Simulation summary

tetragonal ordered AlSb0.5As0.5 in P-4m2, S(As) center, an ordered alloy, with the pure elements as reservoirs by hybrid DFT (HSE06) (remark: not checked against measurements) => defect formation energy with EF halfway between the VBM and CBM -0.26 eV, favoured charge state with the Fermi energy at the middle of the band gap 1 e, charge-state +1 formation energy (EF at the VB maximum) -0.93 eV
InAl3P4 in P-43m, Sb on Al's site, an ordered alloy, with the pure elements as reservoirs by hybrid DFT (HSE06) (remark: not checked against measurements) => defect formation energy with EF halfway between the VBM and CBM 3.14 eV, favoured charge state with the Fermi energy at the middle of the band gap 1 e, charge-state +2 formation energy (EF at the VB maximum) 0.78 eV, charge-state +1 formation energy (EF at the VB maximum) 1.94 eV, charge-state 0 formation energy (EF at the VB maximum) 3.49 eV, charge-state -1 formation energy (EF at the VB maximum) 5.82 eV